Within r2SCAN+rVV10, zinc blende AlN with Be on 8.33% of the cation sites and Hf on 8.33% of the cation sites (stress-free, one quasi-random Al40Be4Hf4N48 cell) is found to have an effective coordination number of aluminum of 4.0, an average bond distance of Al to its bonded neighbors of 1.893 Å, an effective coordination number of hafnium of 4.0, an average bond distance of Hf to its bonded neighbors of 2.024 Å, an effective coordination number of beryllium of 3.9 and an average bond distance of Be to its bonded neighbors of 1.836 Å.
Within r2SCAN+rVV10, cation-codoped polar orthorhombic ZrO₂ containing Al (6.25% of cation sites) and Ta (6.25% of cation sites) (on a (001) polar-phase template at -2% epitaxial strain, in its own energetically favored orientation, one Zr₂₈Al₂Ta₂O₆₄ quasirandom configuration) is found to have an effective coordination number of aluminum of 5.8, an average bond distance of Al to its bonded neighbors of 1.963 Å, an effective coordination number of zirconium of 6.5, an average bond distance of Zr to its bonded neighbors of 2.138 Å, an effective coordination number of tantalum of 6.4 and an average bond distance of Ta to its bonded neighbors of 2.034 Å.